We ran transition-state theory on r²SCAN+rVV10 on the reaction C3H7Si* → C3H7* + Si* at a full inhibitor layer of trichloro(propyl)silane (bound by Si(nPr)Cl3 → SiC3H7* + 3 Cl*; 1.3 per nm²) on bare W(110) (1.48 nm² cell) (remark: this method missed its lab check on layers' densities and losses; the product can fall back, so it assumes a further step that takes 1 s; the products may lie far above their lowest places; with estimated vibrations) and found that its log10 of the net turnover frequency in s⁻¹ at 150 °C, neglecting competing reactions is -14.6, its log10 of the net turnover frequency in s⁻¹ at 250 °C, neglecting competing reactions is -11.8, its log10 of the net turnover frequency in s⁻¹ at 350 °C, neglecting competing reactions is -10.0 and its log10 of the net turnover frequency in s⁻¹ at 450 °C, neglecting competing reactions is -8.6.

When the reaction AlHMe2 → AlC2H6* + H* (AlHMe2 = hydridodimethylaluminium) on amorphous SiO₂ surface bearing 4.1 OH groups per nm² (10 Pa gas pressure, 1.45 nm² cell) is calculated with transition-state theory on HSE06-D3(BJ)//r²SCAN+rVV10 (remark: r2SCAN+rVV10 missed its lab check on sticking probabilities; one patch of a glass that a learned potential made; the slab has a lower form; with estimated vibrations), the log10 of the net turnover frequency in s⁻¹ at 150 °C, neglecting competing reactions is -0.9, the log10 of the net turnover frequency in s⁻¹ at 250 °C, neglecting competing reactions is 0.2, the log10 of the net turnover frequency in s⁻¹ at 350 °C, neglecting competing reactions is 0.0 and the log10 of the net turnover frequency in s⁻¹ at 450 °C, neglecting competing reactions is -0.3.

When the reaction Ru(EtCp)2 → Ru(EtCp)* + EtCp* (Ru(EtCp)2 = bis(ethylcyclopentadienyl)ruthenium) on Cu(100) (clean surface) (1.01 nm² periodic slab model) is calculated with optB88-vdW//r²SCAN+rVV10 (remark: not checked against measurements), the adsorbed-product state energy with respect to the isolated reactants (with annealing of the surface) is -1.34 eV.

When the reaction Ru(tmm)(CO)3 → Ru(tmm)(CO)2* + CO* (Ru(tmm)(CO)3 = tricarbonyl(trimethylenemethane)ruthenium) at a full inhibitor layer of butyl(dimethylamino)dimethylsilane (bound by SiMe2(nBu)(NMe2) → SiC8H20N* + ½ H2; 1.9 per nm²) on Ru(0001) (clean surface) (1.57 nm² periodic slab model) is calculated with r²SCAN+rVV10 (remark: not checked against measurements; the inhibitors move aside, over an unknown barrier; the top may be a constrained point on the way into the layer), the transition-state energy referenced to the reactants at infinite separation is -0.08 eV and the ΔETS = ETS(with inhibitor) − ETS(without inhibitor), best site on each surface is 3.86 eV.

When the reaction [C4H9S]* + Hf(NMe2)4 → NMe2* + [C4H9S]Hf(NMe2)3 (Hf(NMe2)4 = tetrakis(dimethylamido)hafnium) at a full inhibitor layer of butanethiol (bound by BuSH → C4H9S* + H*; 3.6 per nm²) on CoSi₂(111) (bare, Si-Co-Si termination) (1.10 nm² periodic slab model) is calculated with optB88-vdW//r²SCAN+rVV10 (remark: not checked against measurements), the reaction energy to the fully separated products, referenced to the separated reactants is 0.52 eV.

We ran r²SCAN+rVV10 on the reaction [C4H9S]* + HfCpCl3 → Cl* + [C4H9S]Hf(C5H5)Cl2 (HfCpCl3 = trichloro(cyclopentadienyl)hafnium) at a full inhibitor layer of butanethiol (bound by BuSH + OH* → C4H9S* + H2O; 3.3 per nm²) on amorphous HfO₂ surface bearing 6.7 OH groups per nm² (1.19 nm² periodic slab model) (remark: not checked against measurements; in the adsorbed product the ligand only bridges to the surface; one patch of a glass that a learned potential made) and found that its reaction energy with the products still adsorbed, referenced to the separated reactants is -0.56 eV.

When the reaction [C4H12NSi]* + Hf(NMe2)4 → NMe2* + [C4H12NSi]Hf(NMe2)3* (Hf(NMe2)4 = tetrakis(dimethylamido)hafnium) at a full inhibitor layer of bis(dimethylamino)dimethylsilane (bound by SiMe2(NMe2)2 → SiC4H12N* + C2H6N*; 1.3 per nm²) on uncovered cubic TaN(100) in a distorted form (10 Pa gas pressure, 1.54 nm² cell) is calculated with transition-state theory on rev-vdW-DF2//r²SCAN+rVV10 (remark: not checked against measurements; from a constrained structure, not a true saddle; its electronic state is in doubt; the ideal slab's distortion is peculiar to this cell; with estimated vibrations), the log10 of the rate constant from the adsorbed state in s⁻¹ at 250 °C is -25.9.

We ran rev-vdW-DF2//r²SCAN+rVV10 on the reaction Si-H* + MoOCl4 → Si-(MoOCl4·H)* on Si(100)-(2×1) surface with one NH₂ and one H per dimer and all NH₂ groups aligned on one side of the row (1.18 nm² periodic slab model) (remark: r2SCAN+rVV10 missed its lab check on barriers) and found that its transition-state energy referenced to the reactants at infinite separation is -0.32 eV.

We ran transition-state theory on rev-vdW-DF2//r²SCAN+rVV10 on the reaction Si(nPr)(OMe)3 → Si(nPr)(OMe)2* + OMe* (with one of the surface's OH pulled off it and onto the Si; Si(nPr)(OMe)3 = trimethoxy(propyl)silane) on m-ZrO₂(1̄11) hydroxylated with 4.5 bridging OH nm⁻² (10 Pa gas pressure, 1.33 nm² cell) (remark: this method missed its lab check on sticking probabilities; a higher saddle may lie on the way; includes a rearrangement of the surface; with estimated vibrations) and found that its log10 of the rate constant from the adsorbed state in s⁻¹ at 250 °C is 6.5.

When diethylzinc adsorbed on a full inhibitor layer of aniline (bound by aniline → C6H6N* + ½ H2; 4.5 per nm²) on pristine TiN(100) (10 Pa gas pressure, 1.78 nm² cell) is calculated with transition-state theory on r²SCAN+rVV10 (remark: not checked against measurements; with estimated vibrations), the log10 of the equilibrium fractional coverage by the intact molecule at 250 °C, ignoring reactions is -8.9.

We ran optB88-vdW//r²SCAN+rVV10 on HfCl4 adsorbed on a full inhibitor layer of pyridine (bound by pyridine → C5H4N* + H*; 2.0 per nm²), less one molecule per cell, on amorphous MoO₃ with 4.1 OH/nm² (model of the native oxide on Mo) (1.46 nm² periodic slab model) (remark: not checked against measurements; a better pose may have been missed; one patch of a glass that a learned potential made) and found that its molecular E_ads, negative for exothermic adsorption is -1.76 eV.

We ran transition-state theory on optB88-vdW//r²SCAN+rVV10 on tricarbonyl(trimethylenemethane)ruthenium adsorbed on a full inhibitor layer of pyridine (bound by pyridine → pyridine*; 1.9 per nm²) on disordered RuO2 layer on Ru(0001), with 3.8 OH per nm² (a model of ruthenium's native oxide) (1.57 nm² cell) (remark: not checked against measurements; its electronic state is in doubt; one patch of a glass that a learned potential made; the reference layer relaxed to a lower form; with estimated vibrations) and found that its Arrhenius parameter Ea of molecular desorption at 250 °C is 1.09 eV, its common logarithm of k_des in s⁻¹ for the molecularly adsorbed species leaving intact at 150 °C is 4.6, its common logarithm of k_des in s⁻¹ for the molecularly adsorbed species leaving intact at 250 °C is 7.1 and its common logarithm of k_des in s⁻¹ for the molecularly adsorbed species leaving intact at 350 °C is 8.7.

When the reaction Ge-H* + Ru(tmm)(CO)3 → Ge-Ru(CO)3(tmm·H)* (Ru(tmm)(CO)3 = tricarbonyl(trimethylenemethane)ruthenium) at a full inhibitor layer of (dimethylamino)trimethylsilane (bound by SiMe3(NMe2) + H* → SiC3H9* + C2H7N; 3.3 per nm²), less one molecule per cell, on Si-OH/Ge-H-terminated Si₀.₅Ge₀.₅(100), every dimer having OH on its Si and H on its Ge, on alternate sides of the row (1.22 nm² periodic slab model) is calculated with optB88-vdW//r²SCAN+rVV10 (remark: not checked against measurements; from a constrained structure, not a true saddle; one random arrangement of the alloy), the transition-state energy referenced to the reactants at infinite separation is 0.69 eV, the transition-state energy relative to the adsorbed state is 1.44 eV and the ΔETS = ETS(with inhibitor) − ETS(without inhibitor), best site on each surface is -0.18 eV.

When the reaction MoCl5 → MoCl5* (between the inhibitors) at a full inhibitor layer of hexanethiol (bound by HexSH → C6H13S* + ½ H2; 5.9 per nm²), less one molecule per cell, on Mo(110) (clean surface) (10 Pa gas pressure, 1.54 nm² cell) is calculated with transition-state theory on rev-vdW-DF2//r²SCAN+rVV10 (remark: not checked against measurements; from a constrained structure, not a true saddle; the adsorbed precursor is ionized, so this holds only at about one per cell; the inhibitors move aside, over an unknown barrier; the reference layer relaxed to a lower form; the top may be a constrained point on the way into the layer; with estimated vibrations), the Arrhenius activation energy of the surface reaction starting from the adsorbed state at 400 °C is 0.80 eV and the log10 of the rate constant from the adsorbed state in s⁻¹ at 400 °C is 6.2.

We ran transition-state theory on r²SCAN+rVV10 on (1-ethyl-1,4-cyclohexadiene)(ethylbenzene)ruthenium adsorbed on wurtzite CoO(0001) with 5.7 bridging OH per nm² (a model of cobalt's native oxide) (1.40 nm² cell, gas at 10 Pa) (remark: not checked against measurements; crowded by its periodic images) and found that its log10 of the equilibrium fractional coverage by the intact molecule at 250 °C, ignoring reactions is -5.0.

When bis(ethylcyclopentadienyl)ruthenium adsorbed on a full inhibitor layer of (dimethylamino)trimethylsilane (bound by SiMe3(NMe2) → SiC5H14N* + ½ H2; 0.9 per nm²) on clean (010) surface of orthorhombic NiSi (Pnma, b < a and b < c) (10 Pa gas pressure, 1.13 nm² cell) is calculated with transition-state theory on rev-vdW-DF2//r²SCAN+rVV10 (remark: not checked against measurements; the slab has a lower form; with estimated vibrations), the log10 of the equilibrium fractional coverage by the intact molecule at 250 °C, ignoring reactions is -4.7.

We ran optB88-vdW//r²SCAN+rVV10 on the reaction [C5H7O2]* + Mo(C6H6)2 → [C5H7O2]Mo(C6H6)* + C6H6 at a full inhibitor layer of acetylacetone (enol) (bound by Hacac + NH2* → C5H7O2* + NH3; 3.4 per nm²) on amorphous Si3N4 with 4.3 NH2 and 4.3 NH per nm² (1.16 nm² cell) (remark: not checked against measurements; from a constrained structure, not a true saddle; its edge-sharing tetrahedra may be unusually reactive; one patch of a glass that a learned potential made; the slab has a lower form; the top may be a constrained point on the way into the layer) and found that its transition-state energy relative to the adsorbed state is 1.54 eV.

When tetrakis(tert-butoxo)hafnium adsorbed on OH-terminated 4H-SiC(0001) (one OH per surface Si atom) (1.80 nm² periodic slab model) is calculated with ωB97M-V//r²SCAN+rVV10 (remark: not checked against measurements; on the hexagonally stacked one of this polytype's two terraces), the molecular E_ads, negative for exothermic adsorption is -0.97 eV.

When the reaction Hf(NMe2)4 → C8H23HfN4* + H* (by C-H scission; Hf(NMe2)4 = tetrakis(dimethylamido)hafnium) at a full inhibitor layer of butanethiol (bound by BuSH → C4H9S* + H*; 5.1 per nm²) on bare TiSi₂(001) in the C54 phase (10 Pa gas pressure, 1.57 nm² cell) is calculated with transition-state theory on rev-vdW-DF2//r²SCAN+rVV10 (remark: not checked against measurements; a higher saddle may lie on the way; a product has no bond to the surface, and might desorb; an unconfirmed saddle; the slab has a lower form; with estimated vibrations), the log10 of the reverse rate constant in s⁻¹ at 250 °C is -0.3.